First-principles data

| Compound | Functional | Remark | ΔE$_{elec}$ of reaction [eV] | ΔG at 200 °C with each gas at 1 bar [eV] | ΔG at 300 °C with each gas at 1 bar [eV] | ΔG at 400 °C with each gas at 1 bar [eV] |
|---|---|---|---|---|---|---|
| reaction RuO4(g) + 1/3 (CH3)3CNH2(g) → Ru(s) + 4/3 CO2(g) + 1/3 NH3(g) + 4/3 H2O(g) | r2SCAN+rVV10//rev-vdW-DF2 | this method missed its lab check, putting depositions too far uphill | -5.06 | -6.24 | -6.48 | -6.72 |